First-principles data

| Formula | Space group | System | Method | N(E) within ~0.4 eV of E_F [states/eV per atom] |
|---|---|---|---|---|
| orthorhombic ordered Ta0.5Nb0.5N | Imm2 | B_N (next to 4 Nb and 2 Ta), 25% B | r2SCAN+SOC | 0.521 |
| Zr4As5P3 | Pm | Sb substituting for As (site 3 of 5), 10% Sb | DFT-LDA | 0.194 |